First-principles data

[transition-state theory on RPBE with r2SCAN+rVV10's prefactor] Cu adatom on Cu(110), 3% biaxial compression (remark: not checked against measurements; the prefactor is assumed, and may be tenfold off): hop frequency per pathway in the easiest direction at 25 °C = 1.4e+09 s⁻¹, hop frequency per pathway in the easiest direction at 100 °C = 6.9e+09 s⁻¹, hop frequency per pathway in the easiest direction at 250 °C = 4.3e+10 s⁻¹, hop frequency per pathway in the easiest direction at 400 °C = 1.2e+11 s⁻¹
[transition-state theory on PBEsol with r2SCAN+rVV10's prefactor] single Mo adatom on the Ru(0001) surface whose outermost layer is one-quarter Pd (remark: not checked against measurements; the added element's arrangement is assumed): hop frequency per pathway in the easiest direction at 25 °C = 9.1e-14 s⁻¹, hop frequency per pathway in the easiest direction at 100 °C = 1.3e-08 s⁻¹, hop frequency per pathway in the easiest direction at 250 °C = 0.0095 s⁻¹, hop frequency per pathway in the easiest direction at 400 °C = 17 s⁻¹
[transition-state theory on r2SCAN+rVV10 with RPBE's prefactor] a single Ru adatom on Co(0001) under 1.5% of biaxial compression (remark: not checked against measurements; only a scale, as the barrier is under 3 kT): hop frequency per pathway in the easiest direction at 25 °C = 2.4e+11 s⁻¹, hop frequency per pathway in the easiest direction at 100 °C = 3.6e+11 s⁻¹, hop frequency per pathway in the easiest direction at 250 °C = 5.9e+11 s⁻¹, hop frequency per pathway in the easiest direction at 400 °C = 7.7e+11 s⁻¹
[transition-state theory on PBEsol with r2SCAN+rVV10's prefactor] a single Cu adatom on Al(100) (remark: the same calculation in r2SCAN+rVV10 missed its lab check on barriers): hop frequency per pathway in the easiest direction at 25 °C = 4.4e-07 s⁻¹, hop frequency per pathway in the easiest direction at 100 °C = 0.0029 s⁻¹, hop frequency per pathway in the easiest direction at 250 °C = 68 s⁻¹, hop frequency per pathway in the easiest direction at 400 °C = 18000 s⁻¹
[transition-state theory on PBEsol with r2SCAN+rVV10's prefactor] lone Ir adatom on Ir(111) precovered with 0.25 ML of N (remark: not checked against measurements; the added element's arrangement is assumed): hop frequency per pathway in the easiest direction at 25 °C = 0.0075 s⁻¹, hop frequency per pathway in the easiest direction at 100 °C = 6.6 s⁻¹, hop frequency per pathway in the easiest direction at 250 °C = 15000 s⁻¹, hop frequency per pathway in the easiest direction at 400 °C = 1.1e+06 s⁻¹
[transition-state theory on RPBE with r2SCAN+rVV10's prefactor] Mo adatom on Mo(110), 3% biaxial compression (remark: not checked against measurements): hop frequency per pathway in the easiest direction at 25 °C = 710 s⁻¹, hop frequency per pathway in the easiest direction at 100 °C = 57000 s⁻¹, hop frequency per pathway in the easiest direction at 250 °C = 8.5e+06 s⁻¹, hop frequency per pathway in the easiest direction at 400 °C = 1.4e+08 s⁻¹
[transition-state theory on RPBE with PBEsol's prefactor] individual Ru adatom on Rh(111) at +3% (tensile) in-plane biaxial strain (remark: not checked against measurements; functionals disagree on its spin): hop frequency per pathway in the easiest direction at 25 °C = 6e+06 s⁻¹, hop frequency per pathway in the easiest direction at 100 °C = 9.2e+07 s⁻¹, hop frequency per pathway in the easiest direction at 250 °C = 2e+09 s⁻¹, hop frequency per pathway in the easiest direction at 400 °C = 1.1e+10 s⁻¹
[transition-state theory on rev-vdW-DF2 with r2SCAN+rVV10's prefactor] a single Mo adatom on monolayer MoTe2 (remark: the same calculation in r2SCAN+rVV10 missed its lab check on barriers; the adatom is metastable, as it's lower once it enters or rearranges the surface; assumes that the spin changes freely along the path; functionals disagree on its spin): hop frequency per pathway in the easiest direction at 25 °C = 6.5e+07 s⁻¹, hop frequency per pathway in the easiest direction at 100 °C = 5.5e+08 s⁻¹, hop frequency per pathway in the easiest direction at 250 °C = 6.4e+09 s⁻¹, hop frequency per pathway in the easiest direction at 400 °C = 2.5e+10 s⁻¹
[transition-state theory on r2SCAN+rVV10] one copper atom adsorbed on the bare (0001) face of β-phase Si3N4 (remark: this method missed its lab check on barriers; the surface is metastable, as it has a lower form): hop frequency per pathway in the easiest direction at 25 °C = 2.7 s⁻¹, hop frequency per pathway in the easiest direction at 100 °C = 720 s⁻¹, hop frequency per pathway in the easiest direction at 250 °C = 410000 s⁻¹, hop frequency per pathway in the easiest direction at 400 °C = 1.4e+07 s⁻¹
[transition-state theory on rev-vdW-DF2 with r2SCAN+rVV10's prefactor] isolated Rh adatom on H-passivated Si(111) with one H per top-layer Si atom (remark: the same calculation in r2SCAN+rVV10 missed its lab check on barriers; it lies within the top layers, so is no ordinary adatom): hop frequency per pathway in the easiest direction at 25 °C = 3.5e-08 s⁻¹, hop frequency per pathway in the easiest direction at 100 °C = 0.00038 s⁻¹, hop frequency per pathway in the easiest direction at 250 °C = 16 s⁻¹, hop frequency per pathway in the easiest direction at 400 °C = 5700 s⁻¹
[transition-state theory on rev-vdW-DF2 with r2SCAN+rVV10's prefactor] isolated Ag atom on TiN(111) capped with a complete layer of O on the lattice sites of the next N layer (remark: the same calculation in r2SCAN+rVV10 missed its lab check on barriers; an idealized termination; only a scale, as the barrier is under 3 kT): hop frequency per pathway in the easiest direction at 25 °C = 1.5e+11 s⁻¹, hop frequency per pathway in the easiest direction at 100 °C = 2.3e+11 s⁻¹, hop frequency per pathway in the easiest direction at 250 °C = 3.6e+11 s⁻¹, hop frequency per pathway in the easiest direction at 400 °C = 4.6e+11 s⁻¹
[transition-state theory on rev-vdW-DF2] a single Ge adatom on bare Ge(100), with buckled dimers (p(2×2)) (remark: the same calculation in r2SCAN+rVV10 missed its lab check on barriers; the prefactor is assumed, and may be tenfold off): hop frequency per pathway in the easiest direction at 25 °C = 20000 s⁻¹, hop frequency per pathway in the easiest direction at 100 °C = 1.3e+06 s⁻¹, hop frequency per pathway in the easiest direction at 250 °C = 1.6e+08 s⁻¹, hop frequency per pathway in the easiest direction at 400 °C = 2.4e+09 s⁻¹
[transition-state theory on PBEsol with r2SCAN+rVV10's prefactor] a single W adatom on W(110) (remark: the same calculation in r2SCAN+rVV10 missed its lab check on barriers): hop frequency per pathway in the easiest direction at 25 °C = 0.00010 s⁻¹, hop frequency per pathway in the easiest direction at 100 °C = 0.18 s⁻¹, hop frequency per pathway in the easiest direction at 250 °C = 940 s⁻¹, hop frequency per pathway in the easiest direction at 400 °C = 110000 s⁻¹
[transition-state theory on PBEsol] single W adatom on monolayer h-BN (remark: the same calculation in r2SCAN+rVV10 missed its lab check on barriers; the prefactor is assumed, and may be tenfold off; only a scale, as the barrier is under 3 kT): hop frequency per pathway in the easiest direction at 25 °C = 1.5e+12 s⁻¹, hop frequency per pathway in the easiest direction at 100 °C = 2.5e+12 s⁻¹, hop frequency per pathway in the easiest direction at 250 °C = 4.9e+12 s⁻¹, hop frequency per pathway in the easiest direction at 400 °C = 7.5e+12 s⁻¹
[transition-state theory on r2SCAN+rVV10 with rev-vdW-DF2's prefactor] one fluorine atom adsorbed on the bare (001) face of β-phase Mo2N (remark: this method missed its lab check on barriers; the slab's magnetism may be an artefact): hop frequency per pathway in the easiest direction at 25 °C = 3.5e+06 s⁻¹, hop frequency per pathway in the easiest direction at 100 °C = 5.7e+07 s⁻¹, hop frequency per pathway in the easiest direction at 250 °C = 1.4e+09 s⁻¹, hop frequency per pathway in the easiest direction at 400 °C = 8e+09 s⁻¹
[transition-state theory on PBEsol with r2SCAN+rVV10's prefactor] Mo/Ta(110) (single adatom, 3% biaxial compression) (remark: not checked against measurements): hop frequency per pathway in the easiest direction at 25 °C = 430 s⁻¹, hop frequency per pathway in the easiest direction at 100 °C = 40000 s⁻¹, hop frequency per pathway in the easiest direction at 250 °C = 7.2e+06 s⁻¹, hop frequency per pathway in the easiest direction at 400 °C = 1.3e+08 s⁻¹